Calculated properties

atomic O adsorbed on W(110), with half a layer of O in threefold hollows (2×1), θ = 0.88 nm⁻² by r²SCAN+rVV10 (remark: a bond of the surface opens) -> shortest bond from adsorbate O to surface W 2.04 Å
atomic O adsorbed on bare tetragonal W2N(001), of the β-Mo2N type, θ = 0.68 nm⁻² by r²SCAN+rVV10 (remark: the surface is metastable, as it has a lower form) -> shortest bond from adsorbate O to surface W 1.71 Å